Computed values

DFT (PBE) gives Ta3N4 in Pm-3m (wavelength: 633, thickness: 20) a b* of -14, a CIE 1976 a,b chroma of 20, a flat-surface solar absorptance of 34 %, a daylight transmission through a film of thickness 20 nm of 25 % and a bandwidth of hyperbolic dispersion of 0.00 eV.
r2SCAN meta-GGA gives Y2Mo3Sn4 in P21/c (wavelength: 190, thickness: 10) a b* of 2, a CIE 1976 a,b chroma of 2, a flat-surface solar absorptance of 49 %, a T_vis (daylight, 10 nm thick film) of 24 %, a bandwidth of hyperbolic dispersion of 0.00 eV and a polarised reflectance contrast ΔR at 190 nm of 5 points.
r²SCAN+rVV10 gives CaTe2Br in Cmcm (wavelength: 633, thickness: 10) a b* of 6, a CIE 1976 a,b chroma of 7, a flat-surface solar absorptance of 34 %, a T_vis (daylight, 10 nm thick film) of 83 %, a bandwidth of hyperbolic dispersion of 2.99 eV and a polarised reflectance contrast ΔR at 633 nm of 76 points.
DFT (PBEsol) gives Mg2TiRu2 in I4/mmm (wavelength: 633, thickness: 10) a b* of 6, a CIE 1976 a,b chroma of 7, a flat-surface solar absorptance of 40 %, a T_vis (daylight, 10 nm thick film) of 17 %, a bandwidth of hyperbolic dispersion of 0.00 eV and a polarised reflectance contrast ΔR at 633 nm of 4 points.
DFT (PBEsol) predicts that Th2SbTe5 in Amm2 (wavelength: 800, thickness: 10) has a b* of 4, a CIE 1976 a,b chroma of 5, a flat-surface solar absorptance of 48 %, a T_vis (daylight, 10 nm thick film) of 32 %, a bandwidth of hyperbolic dispersion of 1.07 eV and a polarised reflectance contrast ΔR at 800 nm of 21 points.
DFT (PBEsol) gives CaAu5 in P6/mmm (wavelength: 633, thickness: 10) a b* of 4, a CIE 1976 a,b chroma of 4, a flat-surface solar absorptance of 33 %, a T_vis (daylight, 10 nm thick film) of 35 %, a bandwidth of hyperbolic dispersion of 0.00 eV and a polarised reflectance contrast ΔR at 633 nm of 3 points.
r2SCAN meta-GGA gives Li2Lu5H2Te6 in P-3m1 (wavelength: 633, thickness: 10) a b* of -12, a CIE 1976 a,b chroma of 12, a flat-surface solar absorptance of 66 %, a T_vis (daylight, 10 nm thick film) of 73 %, a bandwidth of hyperbolic dispersion of 0.00 eV and a polarised reflectance contrast ΔR at 633 nm of 3 points.
DFT (PBEsol) gives CaTl2In in P4/mmm (wavelength: 633, thickness: 10) a b* of 5, a CIE 1976 a,b chroma of 5, a flat-surface solar absorptance of 16 %, a T_vis (daylight, 10 nm thick film) of 31 %, a bandwidth of hyperbolic dispersion of 0.00 eV and a polarised reflectance contrast ΔR at 633 nm of 1 points.
r2SCAN meta-GGA gives K3Cu3S4 in P-6m2 (wavelength: 633, thickness: 10) a b* of 23, a CIE 1976 a,b chroma of 28, a flat-surface solar absorptance of 66 %, a daylight transmission through a film of thickness 10 nm of 92 % and a bandwidth of hyperbolic dispersion of 0.99 eV.